Relaxed structures from a DFT study of interstitial F at the coincidence interface of B20 CoSi(001) with Ti(0001)

They can include metastable forms and reference structures, such as a clean host or a free molecule. Learned potentials proposed many of the starting structures, and made any amorphous part.

A periodic cell (Co72FSi72Ti60), relaxed in r2SCAN with the first 39 atoms held:
205
Lattice="8.7644 0 0 -4.3822 13.1466 0 -0.5568 0.8516 22.4265" pbc="T T T"
Ti 0.111 4.222 18.52
Ti 4.551 6.603 18.522
Ti 4.428 11.947 18.452
Ti 4.497 1.356 18.684
Ti 0.084 9.249 18.672
Ti 2.911 4.484 18.986
Ti -1.334 6.698 18.956
Ti -2.708 9.281 19.018
Ti 7.466 1.507 19.138
Ti 1.796 1.921 19.108
Ti 3.014 9.566 19.143
Ti 6.134 4.07 19.152
Ti 1.827 7.018 19.178
Ti 1.752 12.111 19.162
Ti -1.797 12.254 19.228
Si -0.18 3.221 20.836
Si 4.22 3.202 20.804
Co 0.727 5.451 20.755
Co 5.112 5.558 20.763
Si 4.209 7.787 20.784
Co 0.681 0.978 20.904
Co 5.21 1.097 20.881
Si -0.12 7.792 20.871
Co 0.829 9.996 20.851
Co 5.079 10.062 20.914
Si 4.046 12.08 20.899
Si -0.081 12.095 21.037
Si 2.914 1.052 21.503
Si -1.48 5.448 21.462
Si 2.891 5.506 21.492
Si -1.456 9.915 21.501
Co 2.01 3.299 21.65
Co -2.36 7.752 21.628
Co 6.377 3.297 21.727
Co 2.012 7.764 21.725
Si 7.277 1.048 21.767
Si 2.903 9.891 21.763
Co -2.349 12.098 21.817
Co 1.991 12.1 21.922
Co 0.378 5.904 0.525
Co 4.766 5.933 0.512
Co 0.418 1.522 0.598
Co 4.752 1.5 0.554
Si 1.257 3.765 0.56
Si 5.624 3.775 0.567
Si 5.657 8.169 0.617
Si 1.246 8.153 0.651
Co 0.373 10.258 0.666
Co 4.774 10.328 0.683
Si -3.118 12.514 0.71
Si 1.228 12.533 0.73
Si 2.629 1.557 1.412
Si 6.998 1.566 1.447
Co 3.503 3.701 1.436
Si -1.764 5.938 1.35
Si 2.629 5.934 1.391
Co -0.877 3.7 1.452
Co -0.889 8.079 1.494
Co 3.51 8.081 1.517
Si -1.756 10.311 1.487
Si 2.628 10.317 1.546
Co -0.885 12.468 1.552
Co 3.502 12.472 1.58
Co 1.308 4.609 2.725
Co 5.683 4.615 2.719
Co 1.312 0.241 2.819
Co 5.685 0.24 2.823
Si 0.432 2.377 2.806
Si 4.806 2.376 2.801
Si 0.43 6.743 2.787
Si 4.825 6.748 2.796
Co 1.3 8.979 2.811
Co 5.685 8.986 2.802
Si 0.427 11.135 2.884
Si 4.822 11.14 2.894
Si -0.942 4.557 3.583
Si 3.451 4.553 3.59
Si 3.443 0.168 3.674
Si 7.82 0.169 3.688
Co 2.585 2.405 3.669
Co 6.954 2.408 3.675
Co -1.81 6.79 3.657
Co 2.575 6.789 3.661
Si -0.936 8.93 3.652
Si 3.453 8.929 3.67
Co -1.802 11.171 3.736
Co 2.573 11.171 3.751
Co 0.381 5.864 4.917
Co 4.774 5.864 4.933
Co 0.388 1.479 4.958
Co 4.776 1.48 4.966
Si 1.256 3.718 4.951
Si 5.636 3.722 4.973
Si 1.259 8.103 5.015
Si 5.641 8.103 5.028
Co 0.38 10.242 5.011
Co 4.766 10.245 5.014
Si -3.127 12.477 5.062
Si 1.251 12.48 5.069
Si 2.628 1.504 5.82
Si 6.999 1.506 5.832
Co -0.881 3.65 5.811
Co 3.509 3.649 5.826
Si -1.762 5.905 5.784
Si 2.636 5.899 5.774
Co 3.497 8.046 5.885
Co -0.895 8.059 5.873
Si -1.761 10.29 5.884
Si 2.632 10.284 5.886
Co -0.882 12.42 5.927
Co 3.499 12.415 5.931
Co 1.318 4.565 7.061
Co 5.691 4.57 7.105
Si 0.436 6.724 7.132
Si 0.441 2.314 7.168
Si 4.824 2.325 7.219
Si 4.819 6.726 7.212
Co 1.317 8.954 7.173
Co 5.687 8.959 7.186
Co -3.06 13.326 7.192
Co 1.314 13.328 7.214
Si 0.433 11.098 7.289
Si 4.812 11.093 7.317
Si -0.941 4.501 7.901
Si 3.468 4.532 7.931
Co 2.618 2.336 8.012
Co 6.975 2.377 8.044
Co 2.58 6.712 7.998
Co -1.821 6.776 8.021
Si -0.95 8.879 8.052
Si 3.464 8.863 8.073
Si -0.926 13.267 8.087
Si 3.443 13.257 8.071
Co -1.809 11.131 8.154
Co 2.577 11.109 8.167
Si 1.276 3.676 9.249
Co 0.365 5.778 9.175
Co 0.386 1.448 9.32
Co 4.792 5.798 9.33
Co 4.763 1.452 9.412
Si 5.654 3.669 9.449
Si 1.262 7.992 9.369
Co 0.367 10.13 9.41
Co 4.761 10.137 9.483
Si 1.257 12.392 9.605
Si -3.109 12.46 9.609
Si 5.682 7.984 9.685
Si -1.727 5.704 10.027
Co 3.426 3.674 10.075
Si 6.973 1.549 10.212
Co -0.778 3.607 10.184
Si 2.427 5.742 10.169
Co 3.43 7.808 10.229
Si 2.566 1.522 10.267
Co -0.817 7.877 10.288
Si -1.768 10.14 10.274
Si 2.563 10.136 10.322
Co 3.485 12.359 10.322
Co -0.907 12.452 10.329
Ti 0.088 0.753 11.878
Ti 1.48 3.435 11.855
Ti 0.07 5.862 11.929
Ti 5.736 6.363 12.038
Ti 1.372 8.409 11.974
Ti 0.137 10.926 12.01
Ti 4.248 2.83 12.098
Ti 4.319 8.778 12.057
Ti -3.022 11.357 12.148
Ti 1.284 13.509 12.065
F 5.645 4.258 12.284
Ti 7.42 3.305 12.38
Ti -1.423 8.633 12.473
Ti 3.002 5.989 12.572
Ti 2.996 11.324 12.587
Ti -1.39 13.56 12.562
Ti 7.268 1.206 14.274
Ti 1.227 1.667 14.278
Ti 2.886 3.825 14.333
Ti 5.491 4.347 14.346
Ti -1.429 6.516 14.297
Ti 1.214 6.929 14.341
Ti 2.862 9.143 14.349
Ti -3.184 9.578 14.352
Ti -1.425 11.669 14.438
Ti 1.179 12.155 14.431
Ti 0.218 4.321 14.521
Ti 4.632 6.991 14.624
Ti 4.605 1.642 14.714
Ti 0.238 9.547 14.701
Ti -4.114 12.229 14.695
Ti 7.184 3.089 16.426
Ti 2.853 5.745 16.412
Ti -1.57 8.329 16.491
Ti 2.773 10.979 16.485
Ti -1.588 13.61 16.561
Ti 1.831 3.15 16.684
Ti 6.259 5.664 16.699
Ti 0.209 6.198 16.735
Ti 0.167 0.972 16.77
Ti 1.853 8.389 16.766
Ti 4.487 8.802 16.803
Ti -2.535 10.961 16.796
Ti 1.895 13.626 16.779
Ti 4.503 3.549 16.866
Ti 0.109 11.461 16.922

A periodic cell (Co72FSi72Ti60), relaxed in r2SCAN with the first 39 atoms held:
205
Lattice="8.7644 0 0 -4.3822 13.1466 0 -0.5568 0.8516 22.4265" pbc="T T T"
Ti 0.111 4.222 18.52
Ti 4.551 6.603 18.522
Ti 4.428 11.947 18.452
Ti 4.497 1.356 18.684
Ti 0.084 9.249 18.672
Ti 2.911 4.484 18.986
Ti -1.334 6.698 18.956
Ti -2.708 9.281 19.018
Ti 7.466 1.507 19.138
Ti 1.796 1.921 19.108
Ti 3.014 9.566 19.143
Ti 6.134 4.07 19.152
Ti 1.827 7.018 19.178
Ti 1.752 12.111 19.162
Ti -1.797 12.254 19.228
Si -0.18 3.221 20.836
Si 4.22 3.202 20.804
Co 0.727 5.451 20.755
Co 5.112 5.558 20.763
Si 4.209 7.787 20.784
Co 0.681 0.978 20.904
Co 5.21 1.097 20.881
Si -0.12 7.792 20.871
Co 0.829 9.996 20.851
Co 5.079 10.062 20.914
Si 4.046 12.08 20.899
Si -0.081 12.095 21.037
Si 2.914 1.052 21.503
Si -1.48 5.448 21.462
Si 2.891 5.506 21.492
Si -1.456 9.915 21.501
Co 2.01 3.299 21.65
Co -2.36 7.752 21.628
Co 6.377 3.297 21.727
Co 2.012 7.764 21.725
Si 7.277 1.048 21.767
Si 2.903 9.891 21.763
Co -2.349 12.098 21.817
Co 1.991 12.1 21.922
Co 0.381 5.928 0.528
Co 4.769 5.956 0.513
Co 4.753 1.532 0.559
Co 0.416 1.555 0.603
Si 1.264 3.793 0.568
Si 5.632 3.803 0.573
Si 1.252 8.181 0.644
Si 5.664 8.197 0.613
Co 0.375 10.288 0.666
Co 4.778 10.359 0.678
Si -3.108 12.552 0.71
Si 1.237 12.57 0.726
Si 2.634 1.616 1.42
Co 3.505 3.75 1.446
Si -1.758 5.979 1.354
Si 2.635 5.973 1.397
Si 7.007 1.622 1.454
Co -0.875 3.749 1.462
Co -0.884 8.124 1.489
Co 3.515 8.124 1.514
Si -1.748 10.365 1.485
Si 2.639 10.369 1.543
Co -0.883 12.534 1.548
Co 3.506 12.535 1.58
Co 1.315 4.671 2.738
Co 5.692 4.678 2.729
Co 1.315 0.327 2.816
Co 5.69 0.327 2.817
Si 0.442 2.457 2.825
Si 4.816 2.457 2.818
Si 0.438 6.801 2.785
Si 4.835 6.807 2.793
Co 1.308 9.044 2.793
Co 5.693 9.052 2.785
Si 0.439 11.218 2.861
Si 4.836 11.223 2.874
Si -0.93 4.638 3.604
Si 3.461 4.635 3.609
Si -0.923 9.019 3.628
Si 3.468 9.019 3.648
Si 3.453 0.285 3.671
Si 7.836 0.286 3.687
Co 2.589 2.51 3.691
Co 6.963 2.512 3.696
Co -1.799 6.865 3.652
Co 2.584 6.863 3.656
Co -1.796 11.283 3.71
Co 2.582 11.284 3.722
Co 0.395 5.954 4.931
Co 4.788 5.958 4.94
Co 0.394 1.611 4.998
Co 4.779 1.609 4.995
Si 1.267 3.826 5.015
Si 5.648 3.829 5.021
Si 1.273 8.202 4.978
Si 5.66 8.208 4.994
Co 0.392 10.366 4.972
Co 4.785 10.369 4.985
Si -3.109 12.621 5.059
Si 1.27 12.622 5.053
Si -1.747 6.016 5.799
Si 2.649 6.009 5.791
Co -0.872 8.171 5.83
Co 3.522 8.168 5.838
Si -1.739 10.438 5.831
Si 2.655 10.433 5.828
Si 2.636 1.668 5.87
Si 7.019 1.666 5.874
Co -0.874 3.784 5.891
Co 3.514 3.785 5.889
Co -0.875 12.592 5.911
Co 3.509 12.581 5.924
Co 1.331 4.717 7.144
Si 0.459 6.854 7.133
Co -3.052 9.112 7.119
Co 1.339 9.107 7.079
Co 1.325 0.365 7.207
Co 5.718 0.359 7.207
Co 5.709 4.716 7.162
Si 4.843 6.863 7.188
Si 0.464 11.275 7.194
Si 0.446 2.498 7.283
Si 4.833 2.496 7.283
Si 4.844 11.278 7.252
Si -0.914 9.07 7.929
Si 3.5 9.092 7.941
Si -0.933 4.684 8.015
Si 3.478 4.689 8.032
Co -1.784 6.946 7.998
Co 2.627 6.885 7.968
Si 3.462 0.306 8.086
Co 2.599 2.56 8.128
Co -1.789 11.333 8.061
Co 2.602 11.285 8.07
Si 3.473 13.435 8.101
Co 6.967 2.557 8.158
Si 1.316 8.231 9.233
Co 0.41 10.335 9.248
Co 0.389 6.029 9.252
Co 4.799 6.017 9.343
Co 0.388 1.619 9.449
Co 4.773 1.589 9.444
Co 4.829 10.382 9.363
Si 1.282 3.93 9.519
Si 5.699 8.242 9.461
Si 1.285 12.549 9.503
Si 5.653 3.844 9.637
Si -3.074 12.621 9.652
Co 3.479 8.186 10.033
Si -1.747 6.138 10.145
Si -1.688 10.301 10.103
Si 2.55 6.121 10.24
Co -0.745 8.17 10.173
Si 2.535 10.284 10.242
Si 2.618 1.669 10.277
Si 6.982 1.653 10.306
Co -0.858 3.855 10.3
Co 3.458 3.97 10.28
Co 3.481 12.428 10.303
Co -0.84 12.545 10.324
Ti 1.441 8.241 11.823
Ti 0.104 5.583 11.902
Ti 0.164 10.752 11.94
Ti -0.029 0.5 12.048
Ti 5.535 5.258 11.982
Ti -2.965 11.266 12.046
Ti 4.456 2.697 12.062
Ti 1.367 3.042 12.094
Ti 4.197 7.827 12.143
Ti 1.323 13.351 12.055
Ti -1.362 8.348 12.346
F -3.175 9.227 12.313
Ti 7.334 3.133 12.502
Ti -1.41 13.53 12.501
Ti 2.902 5.404 12.639
Ti 2.97 11.066 12.619
Ti -1.531 6.266 14.186
Ti 7.256 1.046 14.33
Ti 1.165 6.774 14.279
Ti 2.824 8.9 14.338
Ti 1.213 1.467 14.363
Ti 2.948 3.562 14.399
Ti 5.575 4.052 14.401
Ti -3.292 9.428 14.364
Ti -1.45 11.567 14.381
Ti 1.175 11.991 14.422
Ti 0.254 4.173 14.591
Ti 0.187 9.412 14.592
Ti 4.617 1.439 14.722
Ti 4.612 6.719 14.682
Ti -4.154 12.058 14.682
Ti 2.805 5.65 16.41
Ti -1.623 8.226 16.417
Ti 7.218 2.974 16.493
Ti 2.758 10.861 16.48
Ti -1.579 13.51 16.581
Ti 1.847 3.059 16.732
Ti 6.268 5.579 16.701
Ti 0.172 6.137 16.708
Ti 1.802 8.301 16.743
Ti 0.177 0.873 16.793
Ti 4.462 8.717 16.817
Ti -2.558 10.867 16.768
Ti 1.893 13.519 16.792
Ti 4.51 3.46 16.873
Ti 0.093 11.369 16.883

A periodic cell (Co72FSi72Ti60), relaxed in r2SCAN with the first 39 atoms held:
205
Lattice="8.7644 0 0 -4.3822 13.1466 0 -0.5568 0.8516 22.4265" pbc="T T T"
Ti 0.111 4.222 18.52
Ti 4.551 6.603 18.522
Ti 4.428 11.947 18.452
Ti 4.497 1.356 18.684
Ti 0.084 9.249 18.672
Ti 2.911 4.484 18.986
Ti -1.334 6.698 18.956
Ti -2.708 9.281 19.018
Ti 7.466 1.507 19.138
Ti 1.796 1.921 19.108
Ti 3.014 9.566 19.143
Ti 6.134 4.07 19.152
Ti 1.827 7.018 19.178
Ti 1.752 12.111 19.162
Ti -1.797 12.254 19.228
Si -0.18 3.221 20.836
Si 4.22 3.202 20.804
Co 0.727 5.451 20.755
Co 5.112 5.558 20.763
Si 4.209 7.787 20.784
Co 0.681 0.978 20.904
Co 5.21 1.097 20.881
Si -0.12 7.792 20.871
Co 0.829 9.996 20.851
Co 5.079 10.062 20.914
Si 4.046 12.08 20.899
Si -0.081 12.095 21.037
Si 2.914 1.052 21.503
Si -1.48 5.448 21.462
Si 2.891 5.506 21.492
Si -1.456 9.915 21.501
Co 2.01 3.299 21.65
Co -2.36 7.752 21.628
Co 6.377 3.297 21.727
Co 2.012 7.764 21.725
Si 7.277 1.048 21.767
Si 2.903 9.891 21.763
Co -2.349 12.098 21.817
Co 1.991 12.1 21.922
Co 0.377 5.916 0.527
Co 4.765 5.944 0.513
Co 0.414 1.539 0.603
Co 4.751 1.516 0.559
Si 1.258 3.778 0.566
Si 5.626 3.788 0.572
Si 1.247 8.168 0.648
Si 5.659 8.184 0.616
Co 0.372 10.275 0.667
Co 4.774 10.345 0.681
Si -3.115 12.534 0.712
Si 1.231 12.552 0.73
Si 2.628 1.588 1.42
Co 3.501 3.726 1.443
Si -1.764 5.959 1.353
Si 2.629 5.954 1.395
Si 7 1.596 1.454
Co -0.879 3.724 1.46
Co -0.889 8.103 1.492
Co 3.51 8.105 1.516
Si -1.754 10.342 1.488
Si 2.632 10.346 1.546
Co -0.886 12.504 1.553
Co 3.502 12.507 1.584
Co 1.306 4.64 2.734
Co 5.683 4.647 2.726
Co 1.309 0.288 2.823
Co 5.684 0.288 2.825
Si 0.432 2.418 2.823
Si 4.806 2.418 2.816
Si 0.429 6.774 2.786
Si 4.826 6.779 2.794
Co 1.3 9.016 2.802
Co 5.686 9.023 2.793
Si 0.43 11.181 2.876
Si 4.826 11.187 2.887
Si -0.943 4.597 3.597
Si 3.449 4.594 3.602
Si -0.933 8.98 3.64
Si 3.443 0.231 3.679
Si 7.824 0.233 3.695
Co 2.58 2.46 3.689
Co 6.953 2.462 3.694
Co -1.81 6.831 3.655
Co 2.574 6.829 3.657
Si 3.457 8.98 3.659
Co -1.803 11.234 3.726
Co 2.575 11.234 3.739
Co 0.38 5.91 4.924
Co 4.774 5.913 4.934
Co 0.384 1.549 4.992
Co 4.769 1.548 4.991
Si 1.25 3.773 4.992
Si 5.632 3.776 5.003
Si 1.261 8.159 4.993
Si 5.646 8.162 5.008
Co 0.381 10.312 4.994
Co 4.774 10.315 5.004
Si -3.122 12.556 5.071
Si 1.257 12.556 5.067
Si -1.763 5.961 5.791
Si 2.634 5.953 5.778
Co -0.89 8.124 5.849
Si 2.623 1.592 5.861
Si 7.002 1.593 5.867
Co -0.89 3.719 5.865
Co 3.5 3.718 5.866
Co 3.504 8.115 5.854
Si -1.754 10.373 5.861
Si 2.643 10.367 5.858
Co -0.884 12.514 5.93
Co 3.499 12.505 5.94
Co 1.309 4.645 7.109
Co 5.686 4.644 7.139
Si 0.436 6.794 7.121
Co 1.325 9.041 7.12
Co 1.315 0.28 7.217
Co 5.704 0.278 7.22
Si 0.43 2.415 7.248
Si 4.823 6.798 7.18
Co -3.069 9.041 7.154
Si 0.449 11.195 7.247
Si 4.819 2.415 7.262
Si 4.825 11.193 7.295
Si -0.966 4.602 7.975
Si 3.454 4.608 7.997
Co 2.593 6.803 7.962
Co -1.809 6.869 7.999
Si -0.931 8.991 7.985
Si 3.479 8.977 8.01
Co 2.594 2.468 8.095
Co 6.952 2.481 8.136
Co -1.8 11.236 8.117
Co 2.592 11.193 8.123
Si -0.929 13.369 8.096
Si 3.454 13.356 8.104
Co 0.344 5.919 9.197
Co 4.777 5.912 9.305
Si 1.298 8.134 9.275
Co 0.404 10.246 9.334
Co 4.767 1.526 9.438
Co 0.379 1.554 9.414
Si 1.25 3.82 9.407
Co 4.793 10.256 9.432
Si 5.697 8.126 9.508
Si 1.274 12.478 9.544
Si 5.64 3.765 9.586
Si -3.093 12.539 9.645
Si -1.743 5.998 10.134
Co 3.469 7.965 10.117
Co 3.433 3.885 10.242
Si 2.429 5.954 10.162
Co -0.77 8.051 10.186
Si -1.725 10.228 10.206
Si 2.599 1.603 10.265
Si 6.976 1.606 10.297
Co -0.849 3.772 10.276
Si 2.595 10.204 10.311
Co 3.483 12.411 10.31
Co -0.87 12.506 10.331
Ti 5.348 5.203 11.853
Ti 0.155 5.645 11.944
Ti 1.445 8.277 11.872
Ti 0.255 10.84 11.935
Ti 0.047 0.594 12.001
Ti 4.527 2.657 12.016
Ti 1.411 3.132 12.004
Ti 4.373 8.603 12.026
Ti -3.04 11.24 12.106
Ti 1.323 13.369 12.069
Ti -1.321 8.674 12.326
Ti 7.359 3.231 12.477
Ti -1.408 13.583 12.525
Ti 2.889 5.816 12.594
Ti 3.039 11.175 12.642
F 5.908 7.622 13.167
Ti -1.485 6.344 14.207
Ti 7.275 1.122 14.309
Ti 2.97 3.713 14.298
Ti 1.144 6.863 14.323
Ti 2.861 9.02 14.322
Ti -3.175 9.515 14.342
Ti 1.246 1.57 14.351
Ti 5.586 4.151 14.365
Ti -1.415 11.62 14.377
Ti 1.203 12.065 14.444
Ti 0.273 4.236 14.586
Ti 4.538 6.796 14.618
Ti 4.622 1.535 14.724
Ti 0.224 9.49 14.658
Ti -4.103 12.143 14.716
Ti 2.793 5.682 16.408
Ti 7.21 3.032 16.479
Ti -1.561 8.27 16.519
Ti 2.781 10.912 16.483
Ti -1.575 13.542 16.575
Ti 1.861 3.098 16.7
Ti 6.248 5.638 16.668
Ti 0.175 6.162 16.723
Ti 1.834 8.342 16.749
Ti 0.184 0.925 16.793
Ti 4.504 3.504 16.848
Ti 4.484 8.735 16.765
Ti -2.527 10.905 16.778
Ti 1.902 13.569 16.79
Ti 0.111 11.412 16.902

A periodic cell (Co72FSi72Ti60), relaxed in r2SCAN with the first 39 atoms held:
205
Lattice="8.7644 0 0 -4.3822 13.1466 0 -0.5568 0.8516 22.4265" pbc="T T T"
Ti 0.111 4.222 18.52
Ti 4.551 6.603 18.522
Ti 4.428 11.947 18.452
Ti 4.497 1.356 18.684
Ti 0.084 9.249 18.672
Ti 2.911 4.484 18.986
Ti -1.334 6.698 18.956
Ti -2.708 9.281 19.018
Ti 7.466 1.507 19.138
Ti 1.796 1.921 19.108
Ti 3.014 9.566 19.143
Ti 6.134 4.07 19.152
Ti 1.827 7.018 19.178
Ti 1.752 12.111 19.162
Ti -1.797 12.254 19.228
Si -0.18 3.221 20.836
Si 4.22 3.202 20.804
Co 0.727 5.451 20.755
Co 5.112 5.558 20.763
Si 4.209 7.787 20.784
Co 0.681 0.978 20.904
Co 5.21 1.097 20.881
Si -0.12 7.792 20.871
Co 0.829 9.996 20.851
Co 5.079 10.062 20.914
Si 4.046 12.08 20.899
Si -0.081 12.095 21.037
Si 2.914 1.052 21.503
Si -1.48 5.448 21.462
Si 2.891 5.506 21.492
Si -1.456 9.915 21.501
Co 2.01 3.299 21.65
Co -2.36 7.752 21.628
Co 6.377 3.297 21.727
Co 2.012 7.764 21.725
Si 7.277 1.048 21.767
Si 2.903 9.891 21.763
Co -2.349 12.098 21.817
Co 1.991 12.1 21.922
Co 0.373 5.92 0.527
Co 4.762 5.949 0.513
Co 0.409 1.545 0.603
Co 4.746 1.522 0.559
Si 1.255 3.783 0.565
Si 5.622 3.792 0.571
Si 1.244 8.173 0.645
Si 5.655 8.189 0.613
Co 0.367 10.281 0.666
Co 4.77 10.351 0.68
Si -3.118 12.54 0.711
Si 1.228 12.558 0.729
Si 2.623 1.596 1.42
Co 3.496 3.733 1.442
Si -1.769 5.966 1.352
Si 2.624 5.96 1.394
Si 6.995 1.603 1.454
Co -0.884 3.732 1.458
Co -0.894 8.112 1.488
Co 3.505 8.113 1.514
Si -1.76 10.351 1.487
Si 2.627 10.355 1.545
Co -0.892 12.515 1.551
Co 3.496 12.517 1.582
Co 1.298 4.649 2.732
Co 5.675 4.656 2.724
Co 1.3 0.301 2.821
Co 5.674 0.301 2.823
Si 0.424 2.43 2.824
Si 4.798 2.429 2.817
Si 0.421 6.784 2.781
Si 4.818 6.789 2.791
Co 1.291 9.028 2.795
Co 5.676 9.036 2.788
Si 0.421 11.195 2.872
Si 4.818 11.2 2.884
Si -0.951 4.609 3.595
Si 3.441 4.606 3.6
Co -1.819 6.845 3.65
Si -0.943 8.996 3.633
Si 3.433 0.248 3.678
Si 7.815 0.251 3.693
Co 2.571 2.475 3.69
Co 6.944 2.477 3.694
Co 2.564 6.842 3.653
Si 3.448 8.996 3.652
Co -1.814 11.253 3.723
Co 2.563 11.254 3.734
Co 0.369 5.924 4.918
Co 4.762 5.928 4.929
Co 0.371 1.568 4.996
Co 4.755 1.567 4.995
Si 1.24 3.788 4.995
Si 5.621 3.791 5.004
Si 1.248 8.178 4.982
Si 5.635 8.182 5
Co 0.364 10.336 4.987
Co 4.759 10.337 5
Si -3.136 12.577 5.072
Si 1.243 12.578 5.067
Si -1.775 5.978 5.782
Si 2.62 5.969 5.771
Co -0.903 8.149 5.836
Co 3.492 8.14 5.841
Si 2.625 10.396 5.848
Si 2.609 1.615 5.869
Si 6.989 1.615 5.872
Co -0.9 3.737 5.869
Co 3.487 3.736 5.868
Si -1.77 10.4 5.856
Co -0.902 12.54 5.931
Co 3.484 12.532 5.94
Co 1.295 4.664 7.114
Co 5.68 4.663 7.135
Si 0.421 6.814 7.104
Co -3.092 9.072 7.142
Co 1.297 9.075 7.098
Co 1.297 0.309 7.221
Co 5.686 0.305 7.221
Si 4.805 6.818 7.165
Si 0.424 11.226 7.243
Si 0.416 2.442 7.264
Si 4.802 2.441 7.274
Si 4.805 11.224 7.297
Co 2.572 6.833 7.932
Si -0.969 4.621 7.981
Si 3.44 4.632 7.994
Co -1.822 6.902 7.966
Si -0.955 9.024 7.97
Si 3.456 9.031 7.969
Co 2.573 2.501 8.114
Co 6.936 2.506 8.148
Co 2.569 11.228 8.113
Co -1.83 11.264 8.121
Si -0.953 13.394 8.105
Si 3.438 13.386 8.11
Co 0.336 5.964 9.195
Si 1.256 8.174 9.238
Co 4.763 5.945 9.28
Co 0.361 10.28 9.323
Co 4.74 1.548 9.45
Co 0.36 1.581 9.437
Co 4.765 10.291 9.448
Si 1.236 3.862 9.46
Si 5.662 8.156 9.48
Si 1.246 12.499 9.545
Si 5.621 3.793 9.61
Si -3.113 12.562 9.662
Co 3.42 8.053 10.021
Si 2.435 6.026 10.135
Si -1.768 6.06 10.063
Co 3.422 3.936 10.25
Co -0.798 8.088 10.19
Si -1.769 10.215 10.216
Si 2.585 1.631 10.285
Si 6.952 1.619 10.299
Co -0.883 3.814 10.298
Si 2.527 10.236 10.296
Co 3.451 12.419 10.308
Co -0.889 12.506 10.342
Ti 1.388 8.242 11.832
Ti 5.697 5.157 11.942
Ti 0.044 5.607 11.902
Ti 0.014 0.567 12.015
Ti 4.458 2.719 12.048
Ti 4.307 8.643 11.98
Ti 0.136 10.786 11.97
Ti 1.39 3.116 12.065
Ti -3.057 11.249 12.128
Ti 1.305 13.374 12.078
F 4.529 6.691 12.422
Ti -1.424 8.494 12.423
Ti 7.379 3.059 12.522
Ti -1.411 13.542 12.523
Ti 2.852 5.556 12.558
Ti 2.992 11.19 12.635
Ti -1.432 6.299 14.249
Ti 1.197 6.825 14.293
Ti 2.846 9.018 14.311
Ti -3.191 9.494 14.312
Ti 7.28 1.052 14.356
Ti 1.245 1.522 14.367
Ti 2.985 3.649 14.36
Ti 5.634 4.066 14.405
Ti -1.422 11.595 14.398
Ti 1.175 12.029 14.441
Ti 4.74 6.854 14.541
Ti 0.299 4.2 14.58
Ti 0.218 9.445 14.643
Ti 4.62 1.486 14.721
Ti -4.109 12.113 14.729
Ti 2.881 5.699 16.345
Ti -1.6 8.241 16.426
Ti 7.245 3.006 16.493
Ti 2.77 10.904 16.485
Ti -1.57 13.534 16.584
Ti 1.874 3.099 16.72
Ti 6.274 5.605 16.698
Ti 0.218 6.158 16.726
Ti 1.837 8.336 16.743
Ti 0.194 0.907 16.807
Ti 4.478 8.743 16.776
Ti -2.528 10.893 16.788
Ti 1.902 13.551 16.803
Ti 4.526 3.469 16.867
Ti 0.105 11.395 16.905
